Calculated properties

[r2SCAN+rVV10] cubic BAs(110)/fluorite CaF2(110) interface, coincidence cell 3: work of separation = 0.563 J/m², shortest distance across = 1.45 Å, interface dipole = 2.28 eV
[r2SCAN+rVV10] Fm-3m PrH2(110) on P-3m1 HfS2(0001) (remark: this method failed a lab check: work of separation): work of separation = 1.17 J/m²
[r2SCAN+rVV10] hexagonal NiSb(10-11)/fcc Al(100) interface: work of separation = 2.96 J/m², shortest distance across = 2.39 Å, contact potential = 0.115 eV
[r2SCAN+rVV10] bcc Li(111)/hexagonal VB2(10-12) interface, coincidence cell 3: work of separation = 2.84 J/m², shortest distance across = 2.15 Å, contact potential = -2.27 eV
[r2SCAN+rVV10] tetragonal InPS4(100)/orthorhombic Sr3Sn2O7(100) interface: work of separation = 0.279 J/m², shortest distance across = 2.63 Å, interface dipole = 0.856 eV
[r2SCAN+rVV10] cubic GaP(100)/tetragonal SrWO4(001) interface: work of separation = 0.880 J/m², shortest distance across = 2.07 Å, interface dipole = 1.16 eV
[r2SCAN+rVV10] tetragonal Hg2GeSe4(001)/orthorhombic InGaN2(100) [wurtzite (11-20)] interface: work of separation = 0.955 J/m², shortest distance across = 2.13 Å, interface dipole = -0.333 eV
[r2SCAN+rVV10] cubic Ca(111)/fcc Au(111) interface, coincidence cell 2: work of separation = 2.64 J/m², shortest distance across = 2.73 Å, contact potential = -2.14 eV